Computed values

At the DFT (PBE) level, Ta<sub>2</sub>VNbO<sub>10</sub> [Amm2] (remark: doubtful: the cell and its end members may not have kept one structure) shows an energy of mixing ΔE<sub>mix</sub> (reference states: Ta<sub>3</sub>NbO<sub>10</sub> and V<sub>3</sub>NbO<sub>10</sub>, both in space group Amm2) of 18.10 meV/atom.